Simulation summary

compound & case & method & remark & result \\
\hline
vacant oxygen site near the boundary between amorphous Al2O3 and the (-201) face of β-phase Ga2O3 & at a depth of 3.4 Å in amorphous Al2O3 from interface 1, 3-fold coordinated by Al & TASK & one site in one model; a lower structure may be missing; the same calculation in HSE06 missed its lab check & (+2/0) charge-state transition level above the valence-band edge of β-Ga2O3 3.57 eV \\
interstitial H near the amorphous SiO2/β-Ga2O3(-201) interface & 5.2 Å into the β-Ga2O3 from interface 1, bonded to 1 O at charge +1, bonded to 1 Ga at charge -1 & TASK & one site in one model; one charge is only metastable; the H stays a proton, with its electrons on the stack's own atoms; its depth differs with its charge; the same calculation in HSE06 missed its lab check & (+1/0) charge-state transition level above the valence-band edge of β-Ga2O3 4.48 eV \\